When the gas-phase reaction [SrMe2]2 → 2 SrMe2 is calculated with a collision-limit estimate on ωB97M(2)//PBE0-D3(BJ) (remark: not checked against measurements), the log10(k∞,max/s⁻¹) at 200 °C is -6.5, the log10(k∞,max/s⁻¹) at 300 °C is -2.1 and the log10(k∞,max/s⁻¹) at 400 °C is 0.9. When the gas-phase dissociative electron attachment e⁻ + MgCl(OMe) → Mg(OMe)⁻ + Cl is calculated with r²SCAN-D4//ωB97X-D3(BJ) (remark: not checked against measurements), the thermodynamic threshold (T = 0 K) is 3.64 eV. When the loss of one Cl atom from adsorbed SiCl2 to the Rh(211) surface, leaving SiCl* and Cl* is calculated with rev-vdW-DF2 (remark: this method missed its lab check), the barrier height from the adsorbed reactant to the transition state is 0.02 eV and the transition-state energy referenced to the vapour-phase reactant is -3.84 eV. When the TiSi2(131) surface step SiH2F2(ad) → SiH2F(ad) + F(ad) (Strukturbericht C54, Si/Ti-terminated, cell edges a < b < c) is calculated with rev-vdW-DF2 (remark: not checked against measurements), the ΔEr (each adsorbed species calculated separately) is -0.95 eV. We ran r²SCAN + Boltzmann transport with a constant relaxation time on CaAu4Cd2 (I4/mmm) (r2SCAN structure) (remark: this method missed its lab check on Hall coefficients for a constant mean free path; a component's sign depends on the scattering that is assumed) and found that its ordinary Hall coefficient R0 at 295 K in a weak field parallel to a (negative for electron-like carriers) is 2.09 ×10⁻¹⁰ m³/C, its ordinary weak-field Hall coefficient at 295 K with the field along the c axis (negative for electron-like carriers) is 4.28 ×10⁻¹⁰ m³/C and its ordinary Hall effect (OHE) coefficient averaged over orientations at 295 K (weak field, negative for electrons) is 2.82 ×10⁻¹⁰ m³/C. When the etch step HF(g) → F (on 1 Zn) + H (on 1 O) (HF splitting its H-F bond, starting over Zn and O) on clean amorphous InGaZnO4 surface (simulation cell with a 1.16 nm² cross-section parallel to the surface) is calculated with r²SCAN+rVV10 (remark: not checked against measurements; no saddle was found; one patch of a glass that a learned potential made; the barrier from the intact adsorbed state is unknown), the ΔE‡ relative to the initial state is 0.00 eV. We ran optB88-vdW//rev-vdW-DF2 on the reaction W(C2H5)F4* → W(C2H5)F3* + F* on W(110) (remark: this method puts whole depositions too far uphill) and found that its ΔEr (each adsorbed species calculated separately) is -0.49 eV. We ran ωB97X-D3(BJ) on gaseous Sn(O)Me⁺ (singlet, rearranged, cation of: methyloxotin) and found that its interatomic distance d(Sn-O) is 1.856 Å and its interatomic distance d(Sn-C) is 3.289 Å. When the reaction Zr* + 4 F* + C2H6(g) → ZrF3(C2H5)(g) + HF(g) at the added Zr atom (originally bonded to 6 F) on β-ZrF4(100) with one extra ZrF4 unit (simulation cell with a 1.54 nm² cross-section parallel to the surface) is calculated with ωB97M-V//r²SCAN+rVV10 (remark: r2SCAN+rVV10 missed its lab check on which materials etch), the ΔE_overall per atom removed is 4.45 eV. When the neutral W vacancy (V_W) in WC (P-6m2) (chemical-potential range limited by precipitation of the pure elements or by vacancies forming spontaneously, without other compounds as competing phases) is calculated with PBEsol on r²SCAN geometries (remark: not checked against measurements), the formation energy under W-rich conditions is 6.75 eV and the formation energy under C-rich conditions is 6.26 eV. We ran ωB97M-V/SMD//B3LYP-D4 on the first transition state in the aqueous oxidation of the Ga-As bond of Ga(OH)2(H2O)-AsH2 (a cluster model of GaAs) by H2O2 (1 further explicit water, etchant at 1 mol/L, multistep oxidation; at this point: As-O forms, O-O breaks and 2 H transfers) (remark: probably too high, as this functional overestimates saddles with a long O-O bond) and found that its Wiberg bond order between the central Ga and the leaving As is 0.87, its intrinsic atomic orbital (IAO) charge on the Ga center is 1.12 e and its net atomic charge of the leaving As from IAO population analysis is 0.02 e. When the V_Ni–P complex in NiSi (Pnma) (P with 5 Ni and 3 Si neighbors, one Si leaving its site to form the antisite Si_Ni) is calculated with PBEsol on rescaled r²SCAN geometries (remark: not checked against measurements), the Eb of interstitial P to the vacancy (no ZPE, Eb > 0 for attraction) is 1.98 eV and the vacancy trap binding energy for the phosphorus interstitial (attraction positive, r2SCAN ZPVE included) is 1.99 eV. When the reaction Si2H6(g) → SiH3* + SiH3* (dissociative adsorption) at two neighbouring rebonded atoms at a step's foot (bare Ge and bare Ge) on otherwise H-covered Si(001)-2×1 with rebonded SB steps (4.73 nm² cell) is calculated with RPBE//r²SCAN+rVV10 (remark: r2SCAN+rVV10 missed its lab check on barriers), the surface reaction barrier from the adsorbed reactant, E_act is 0.45 eV, the ETS − E(separated reactants) is 0.53 eV, the reverse barrier is 2.14 eV and the overall reaction barrier, maximum energy rise from any state to a subsequent state is 0.53 eV. We ran optB88-vdW//rev-vdW-DF2 on the reaction Ta(N(CH3)2)3N* → Ta(N(CH3)2)3* + N* on N-terminated ε-TaN(10-11) (remark: the same calculation in rev-vdW-DF2 missed its lab check; a lower path, on which other bonds change too, may exist) and found that its barrier height from the adsorbed reactant to the transition state is 2.06 eV. When the reaction C5H4N* + H2O → pyridine + OH* at a full inhibitor layer of pyridine (bound by pyridine → C5H4N* + ½ H2; 4.5 per nm²) on clean TiN(100) surface (cell footprint 1.78 nm², gas pressure set to 10 Pa) is calculated with transition-state theory on r²SCAN+rVV10 (remark: this method missed its lab check on layers' densities and losses), the decadic logarithm of the rate constant for release of the gaseous product from the surface in s⁻¹ at 250 °C is 6.7 and the log10 of the reactive sticking probability at 250 °C is 0.0. When the reaction Zn* + 2 F* + 2 HCl(g) → ZnCl2(g) + 2 HF(g) at the added Zn atom (originally bonded to 5 F) on ZnF2 (110) with one ZnF2 unit added (simulation cell with a 1.65 nm² cross-section parallel to the surface) is calculated with rev-vdW-DF2//r²SCAN+rVV10 (remark: r2SCAN+rVV10 missed its lab check on which materials etch), the ΔE_overall per atom removed is 0.57 eV. When Hf single atom on pristine 1T-phase ZrS2 monolayer, free-standing is calculated with RPBE on r²SCAN+rVV10 geometries (remark: the same calculation in r2SCAN+rVV10 missed its lab check; may not be converged), the E_sheet + E_free atom − E_sheet+atom at the most stable site is 4.97 eV and the saddle-point energy for passing through, measured from the free-atom limit is -3.06 eV. When the aqueous conversion of [Zn(NH2OH)2(H2O)4]²⁺ (octahedral, singlet, ligand bound by 1 O on N and 1 amine N, protonated at O on N and amine N) to [Zn(NH2OH)2(H2O)3]²⁺ (trigonal bipyramidal, singlet, ligand bound by 1 O on N and 1 amine N, protonated at O on N and amine N) (balanced by liquid water; ligand, in any protonation state: hydroxylamine) is calculated with LC-ωPBE-D3(BJ)/SMD//B3LYP-D4 with no outer waters (remark: not checked against measurements; a structure keeps a stray imaginary mode), the standard Gibbs energy difference (products − reactants) at 25 °C is 7.4 kJ/mol. We ran HSE06+rVV10 on r²SCAN+rVV10 geometries on Cs single atom on divacancy-defective freestanding h-BN monolayer (adsorption minimum, periodically repeated 70-atom sheet) and found that its highest occupied eigenvalue aligned to the electrostatic vacuum potential on the atom's side is -5.15 eV and its LUMO energy referenced to vacuum at the atom-bearing face is -2.31 eV. When a Hf atom (bonded to 4 Br, and to O and 2 Ru of the surface) of intact adsorbed HfBr4 on 0.25 ML O(hcp)/Ru(0001)-(2×2) (adsorption density 0.99 nm⁻²) is calculated with r²SCAN ΔSCF on r²SCAN+rVV10 geometries (remark: not checked against measurements; partly dissociated, with a bond stretched by over 18%; a bond of the surface opens; less sure for a transition metal in a compound), the Hf 4f7/2 binding energy shift relative to Hf bonded to 4 Br in gas-phase HfBr4, with the work function of the adsorbate-free surface added is -2.86 eV, the initial-state Hf 4f7/2 binding energy shift (vs. Hf bound to 4 Br in gaseous HfBr4, work function of the adsorbate-free surface added) is -0.39 eV and the screening contribution ΔE_scr to the Hf 4f7/2 XPS shift from Hf with 4 Br nearest neighbours in HfBr4 vapour, after adding the surface's pre-adsorption work function is -2.47 eV. We ran r²SCAN-D4/SMD//B3LYP-D4 on the aqueous-phase hydrolysis of the Si-C linkage by H3O⁺ in the SiF3-CH3 cluster representing a low-κ organosilicate dielectric (1 further explicit water, etchant at 1 mol/L, associative path) (remark: this method missed its lab check; with so few waters the separated reactants lie too high, so the etchant seems too reactive) and found that its Gibbs free energy barrier at 25 °C (largest rise from the reactants or any preceding minimum) is 190.5 kJ/mol and its log10 of the per-bond transition state theory rate in s⁻¹ at 25 °C in 1 M etchant is -20.6. We ran rev-vdW-DF2 on Nb(N(CH3)2) adsorbed on Si-terminated NbSi2(10-12) and found that its total net Bader charge summed over the adsorbate atoms is 0.75 e, its adsorption-induced work function shift Δφ for a surface area of 1.53 nm² per adsorbate is -0.71 eV and its highest harmonic vibrational frequency of the adsorbate is 3013 cm-1. We ran RPBE on r²SCAN geometries on Zn migration by the vacancy mechanism in RuAl (Pm-3m) (on Ru's site, paired with a vacancy of Ru) (remark: the same calculation in r2SCAN missed its lab check; an upper bound) and found that its activation energy of diffusion at a fixed vacancy concentration is 2.01 eV. We ran HSE06 ΔSCF on r²SCAN+rVV10 geometries on an N atom (in C2H6N; bonded to 2 C, and to Si of the surface) of reacted ZrCp(NMe2)3 (split into C9H17N2Zr (on O) and C2H6N (on Si)) on SiO2 (amorphous, dried, strained and exposed Si, free OH: 1.4/nm²) (adsorption density 0.69 nm⁻²) (remark: its lab check passed, but had no case like this; one small patch, and a learned potential made the glass; the surface is metastable, as it has a lower form; other products may be lower) and found that its BE(N 1s) relative to E_vac of the surface prior to adsorption (single-line experimental calibration) is 404.22 eV.